Simulation summary

Compound; Method; Remark; Result; measured
AlB2-type YSi2(10-11) deposited on ferroelectric orthorhombic ZrO2(100); r2SCAN+rVV10; -; "shortest interatomic distance across the interface 1.69 Å; interface dipole -0.0591 eV"; -
F-43m InP(110) on Fm-3m K2Te(111), fit 2; r2SCAN+rVV10 with HSE06 band edges; -; "valence band lineup (InP measured from K2Te) 0.0491 eV; conduction band lineup (InP measured from K2Te) -1.35 eV"; -
YIr2(100) deposited on Mg(10-10), lattice match 3; r2SCAN+rVV10; -; "ideal work of separation 2.99 J m-2; shortest interatomic distance across the interface 2.64 Å; Φ(YIr2) − Φ(Mg) 1.19 eV"; -
CdO(100)/AlF3(10-14) heterojunction; r2SCAN+rVV10 with HSE06 band edges; -; "valence band lineup (CdO measured from AlF3) 5.63 eV; conduction band lineup (CdO measured from AlF3) -4.24 eV"; -
CaI2 on MoTe2; r2SCAN+rVV10 with HSE06 band edges; this method failed a lab check: barrier for holes; valence band lineup (MoTe2 measured from CaI2) 2.03 eV; -
In0.125Al0.8125Ga0.0625N–GaN heterointerface on In0.125Ga0.875N(0001); HSE06 + spin-orbit coupling; -; "conduction band lineup (GaN measured from In0.125Al0.8125Ga0.0625N) -0.609 eV; calculated energy gap of In0.125Al0.8125Ga0.0625N 4.03 eV; calculated energy gap of GaN 3.04 eV"; -
tetragonal HfO2(101)/Ge(111) heterojunction, lattice match 2; r2SCAN+rVV10 with HSE06 band edges; -; "valence band lineup (HfO2 measured from Ge) -4.17 eV; conduction band lineup (HfO2 measured from Ge) 1.47 eV"; "the interface of Ge with HfO2: valence band offset 3 eV (Ge's edge is the higher, MOCVD film, internal photoemission); the interface of HfO2 with Ge: conduction band offset 2.2 eV (in size)"
Ag(100) deposited on BaZnF4(010), lattice match 2; r2SCAN+rVV10; this method failed a lab check: work of separation; ideal work of separation 0.454 J m-2; -
TlBiS2(0001) deposited on Bi2Se3(0001); r2SCAN+rVV10; -; "ideal work of separation 0.250 J m-2; shortest interatomic distance across the interface 3.43 Å; interface dipole -0.294 eV"; -
InP/In0.625Ga0.375As on InP(001); HSE06 + spin-orbit coupling; -; "conduction band lineup (In0.625Ga0.375As measured from InP) -0.377 eV; valence band lineup (InP measured from In0.625Ga0.375As) -0.472 eV; calculated energy gap of InP 1.38 eV; calculated energy gap of In0.625Ga0.375As 0.536 eV"; -
Ga0.375Al0.625N–Ga0.125Al0.875N heterointerface on GaN(0001); HSE06 + spin-orbit coupling; this method failed a lab check: barrier for holes; valence band lineup (Ga0.375Al0.625N measured from Ga0.125Al0.875N) 0.125 eV; -
RuAl(110) deposited on Ta2N(10-10); r2SCAN+rVV10; -; "ideal work of separation 4.36 J m-2; shortest interatomic distance across the interface 2.20 Å; Φ(RuAl) − Φ(Ta2N) 0.534 eV"; -
W/GaP(100) interface; DFT-r2SCAN; -; interfacial energy 1.91 J m-2; -
NiSb2(110) deposited on InGaN2(010) [wurtzite (10-10)]; r2SCAN+rVV10; this method failed a lab check: work of separation; ideal work of separation 1.69 J m-2; -
NiSi/CdS(000-1) interface; r2SCAN with HSE06 band edges; "this method failed a lab check: a barrier's change between two contacts on one III–V crystal; this method failed a lab check: a barrier's change between two nitrides or other such compounds on Si or Ge"; "n-type barrier height 0.588 eV; p-type barrier height 1.58 eV"; -
Ir(111)/Sr-terminated SrHfO3(010); r2SCAN+rVV10; -; metal–substrate distance 2.36 Å; -